First-principles data

Formula, System, Functional, Remark, Result
bimolecular gas-phase abstraction step O + GeH4 → GeH3 + OH, -, PBE0-D3(BJ)//ωB97X-D3(BJ), -, reaction enthalpy at 298 K -78.1 kJ/mol
amorphous gallium zinc oxide with an atomic Ga:Zn ratio of 2:1, "O atom (neighbours Ga at 1.87 Å (which has 3 O), Ga at 1.88 Å (5 O), Ga at 1.98 Å (5 O); 3.06 Å from the defect) at an O vacancy (charge 0; the missing O was bonded to 3 Ga; nearest metals Ga at 1.4 Å, Ga at 1.6 Å, Ga at 2.0 Å, Zn at 3.4 Å and Ga at 3.5 Å), 1 eV broadening, energy scale calibrated to ZnO's measured peak", r²SCAN with a full core hole, not checked against measurements; a learned potential made the glass, peak cross-section of the O K-edge absorption (1st of 5 peaks) 0.79 Mb; peak cross-section of the O K-edge absorption (2nd of 5 peaks) 0.74 Mb; peak cross-section of the O K-edge absorption (3rd of 5 peaks) 0.95 Mb; peak cross-section of the O K-edge absorption (4th of 5 peaks) 0.75 Mb; peak cross-section of the O K-edge absorption (5th of 5 peaks) 0.40 Mb